Simulation summary

With r2SCAN, we obtain for orthorhombic NiSi(100) surface (space group Pmmn) (4.4 Å film) a nearest-neighbor distance averaged over all atoms of 2.292 Å, a film thickness measured between the outermost atomic centers of 2.829 Å and a minimum interatomic distance of 2.268 Å. Calculations on the (100) surface of HfWO4 (space group Cmmm) (10.2 Å film) with PBE yield a nearest-neighbor distance averaged over all atoms of 1.978 Å, a film thickness measured between the outermost atomic centers of 9.556 Å and a minimum interatomic distance of 1.889 Å. With r2SCAN, we obtain for hexagonal Si3As3N(0001) surface (space group P63/m) (3.8 Å film) a nearest-neighbor distance averaged over all atoms of 2.057 Å, a film thickness measured between the outermost atomic centers of 2.746 Å and a minimum interatomic distance of 1.779 Å. With PBE+D3(BJ), we obtain for a two-dimensional structure of hexagonal VPBr (space group P63mc) (2 layers) a nearest-neighbor distance averaged over all atoms of 2.424 Å, a thickness excluding van der Waals radii of 9.040 Å and an average interlayer spacing of 5.901 Å. Calculations on cubic Mo(001) surface (space group Im-3m) (7.8 Å film) with PBEsol yield a nearest-neighbor distance averaged over all atoms of 2.637 Å, a film thickness measured between the outermost atomic centers of 5.968 Å and a minimum interatomic distance of 2.614 Å. Calculations on the (11-20) surface of LaCoO3 (space group R-3c) (5.4 Å film) with PBEsol yield a nearest-neighbor distance averaged over all atoms of 1.959 Å, a film thickness measured between the outermost atomic centers of 4.673 Å and a minimum interatomic distance of 1.839 Å. Calculations on a sheet of RhAsI (space group P3m1) (1 layer) with PBE+D3(BJ) yield a nearest-neighbor distance averaged over all atoms of 2.552 Å, a thickness excluding van der Waals radii of 2.823 Å and an a-axis length of 3.781 Å. Calculations on the (010) surface of Rh2Sn (space group Pnma) (4.2 Å film) with PBEsol yield a nearest-neighbor distance averaged over all atoms of 2.636 Å, a film thickness measured between the outermost atomic centers of 2.683 Å and a minimum interatomic distance of 2.610 Å. Calculations on a slab cut parallel to the (311) plane of Rh (about 11 Å thick, with Pt for the outermost Rh) with PBEsol yield a nearest-neighbor distance averaged over all atoms of 2.642 Å, a thickness excluding van der Waals radii of 10.12 Å and a nearest-neighbor distance between a substituted site and the rest of the film of 2.643 Å. With PBEsol, we obtain for cubic SiS2(001) surface (space group Pa-3) (11.4 Å film) (remark: doubtful: the cells may differ in a second way, such as a distortion that only some of them made, so their differences needn't come from the stated change) a nearest-neighbor distance averaged over all atoms of 2.118 Å, a film thickness measured between the outermost atomic centers of 13.03 Å and a minimum interatomic distance of 2.100 Å. Calculations on the (010) surface of AlGa5As6 (space group Cm) (6.1 Å film) with PBE yield a nearest-neighbor distance averaged over all atoms of 2.484 Å, a film thickness measured between the outermost atomic centers of 4.553 Å and a minimum interatomic distance of 2.470 Å. Calculations on hexagonal AuAg3(0001) surface (space group P63/mmc) (9.4 Å film) with PBEsol yield a nearest-neighbor distance averaged over all atoms of 2.857 Å, a film thickness measured between the outermost atomic centers of 7.022 Å and a minimum interatomic distance of 2.856 Å. With PBE+D3(BJ), we obtain for a two-dimensional structure of rhombohedral Al2SeS (space group R3m) (3 layers) a nearest-neighbor distance averaged over all atoms of 2.382 Å, a thickness excluding van der Waals radii of 20.79 Å and an average interlayer spacing of 7.988 Å. With PBEsol, we obtain for a slab cut parallel to the (110) plane of Ga2Cu (about 10 Å thick, with Co for the outermost Ga) a nearest-neighbor distance averaged over all atoms of 2.363 Å, a thickness excluding van der Waals radii of 8.406 Å and a nearest-neighbor distance between a substituted site and the rest of the film of 2.402 Å. Calculations on cubic Cu2O(111) surface (space group Pn-3m) (12.2 Å film) with r2SCAN yield a nearest-neighbor distance averaged over all atoms of 1.840 Å, a film thickness measured between the outermost atomic centers of 11.12 Å and a minimum interatomic distance of 1.815 Å. Calculations on the (010) surface of WMo4 (space group Fmmm) (4.4 Å film) with PBEsol yield a nearest-neighbor distance averaged over all atoms of 2.551 Å, a film thickness measured between the outermost atomic centers of 2.099 Å and a minimum interatomic distance of 2.500 Å. Calculations on a two-dimensional structure of 1T-SnSe2 (1 layer) with PBE+D3(BJ) yield a nearest-neighbor distance averaged over all atoms of 2.727 Å, a thickness excluding van der Waals radii of 3.204 Å and an a-axis length of 3.822 Å. With PBE+D3(BJ), we obtain for a two-dimensional structure of rhombohedral VMn3O8 (space group R-3m) (1 layer) a nearest-neighbor distance averaged over all atoms of 1.922 Å, a thickness excluding van der Waals radii of 1.923 Å and an a-axis length of 5.773 Å. With PBEsol, we obtain for zinc-blende InP(110) surface (space group F-43m) (6.2 Å film) a nearest-neighbor distance averaged over all atoms of 2.526 Å, a film thickness measured between the outermost atomic centers of 4.613 Å and a minimum interatomic distance of 2.509 Å. With PBEsol, we obtain for the (11-20) surface of MgAl7 (space group R-3m) (7.2 Å film) a nearest-neighbor distance averaged over all atoms of 2.784 Å, a film thickness measured between the outermost atomic centers of 6.335 Å and a minimum interatomic distance of 2.740 Å. Calculations on the (100) surface of stishovite (SiO2) (space group P42/mnm) (12.6 Å film) with PBEsol yield a nearest-neighbor distance averaged over all atoms of 1.745 Å, a film thickness measured between the outermost atomic centers of 12.29 Å and a minimum interatomic distance of 1.692 Å. Calculations on hexagonal Ti(10-10) surface (space group P6/mmm) (6.6 Å film) with PBE yield a nearest-neighbor distance averaged over all atoms of 2.592 Å, a film thickness measured between the outermost atomic centers of 4.894 Å and a minimum interatomic distance of 2.533 Å. Calculations on orthorhombic Cs2Se3(100) surface (space group Cmc21) (4.1 Å film) with PBE yield a nearest-neighbor distance averaged over all atoms of 2.814 Å, a film thickness measured between the outermost atomic centers of 3.800 Å and a minimum interatomic distance of 2.382 Å. With PBE+D3(BJ), we obtain for a two-dimensional structure of monoclinic ZrTaSnS6 (space group Cm) (1 layer) a nearest-neighbor distance averaged over all atoms of 2.504 Å, a thickness excluding van der Waals radii of 3.022 Å, an a-axis length of 3.545 Å and a b of 18.95 Å. Calculations on orthorhombic Al3N2P(100) surface (space group Imm2) (6.7 Å film) with PBE yield a nearest-neighbor distance averaged over all atoms of 1.923 Å, a film thickness measured between the outermost atomic centers of 6.239 Å and a minimum interatomic distance of 1.809 Å. Calculations on monoclinic CuGaAsCl(010) surface (space group Cc) (11.8 Å film) with PBE yield a nearest-neighbor distance averaged over all atoms of 2.324 Å, a film thickness measured between the outermost atomic centers of 10.74 Å and a minimum interatomic distance of 2.218 Å. Calculations on a sheet of SnMoS4 (space group Pmmn) (2 layers) with PBE+D3(BJ) yield a nearest-neighbor distance averaged over all atoms of 2.447 Å, a thickness excluding van der Waals radii of 8.937 Å and an average interlayer spacing of 5.815 Å. Calculations on Te-I(10-11) surface (9.5 Å film) with PBE yield a nearest-neighbor distance averaged over all atoms of 2.874 Å, a film thickness measured between the outermost atomic centers of 6.227 Å and a minimum interatomic distance of 2.850 Å. Calculations on zinc-blende AlSb(110) surface (13.1 Å film) with PBEsol yield a nearest-neighbor distance averaged over all atoms of 2.661 Å, a film thickness measured between the outermost atomic centers of 11.46 Å and a minimum interatomic distance of 2.645 Å. Calculations on rhombohedral GeSi5C2(11-20) surface (space group R3m) (8.2 Å film) with PBEsol yield a nearest-neighbor distance averaged over all atoms of 2.071 Å, a film thickness measured between the outermost atomic centers of 8.358 Å and a minimum interatomic distance of 1.810 Å. With r2SCAN, we obtain for monoclinic Al2In2BP5(010) surface (space group Cm) (5.8 Å film) a nearest-neighbor distance averaged over all atoms of 2.220 Å, a film thickness measured between the outermost atomic centers of 4.631 Å and a minimum interatomic distance of 1.921 Å. Calculations on orthorhombic ZrGeO4(010) surface (space group Cmmm) (6.7 Å film) with PBEsol yield a nearest-neighbor distance averaged over all atoms of 1.909 Å, a film thickness measured between the outermost atomic centers of 6.114 Å and a minimum interatomic distance of 1.833 Å.